DFT results

Crystal	Space group	Case	Method	Remark	Result
Mo2Se6Ti	P3m1, #156	Sb at the Se position (SbSe) (site 6 of 6), 1 in 24	HSE06	doubtful: it includes the strain energy of another functional's geometry	substitution energy 2.18 eV
Bi2F2OS	Pmc21, #26	-	PBEsol	-	hole mass (harmonic mean over directions) 1.240 m_e
CN2Ti9Zn3	P-3m1, #164	-	PET-MAD-S 1.6 (machine-learned potential)	-	volume 13.8 Å³/atom
GaMn2Zn(1 1 0)	Fm-3m, #225	6.2 Å film	HSE06	doubtful: it includes the strain energy of another functional's geometry	surface energy 0.94 J/m2
trizinc divanadate	Cmce, #64	-	PBEsol	-	energy of formation -1.97 eV/atom
GaSc2Sn3(0 0 1)	I41/amd, #141	22.6 Å film	MACE-MPA-0 (machine-learned potential)	-	surface energy 0.86 J/m2
In2MoO8Te(0 1 0)	Cmmm, #65	10.4 Å film	HISS	-	electron affinity 5.38 eV
PtPd6Ag2	C2/m	(100) surface, 4.1 Å film	PBEsol	-	surface energy 1.76 J/m2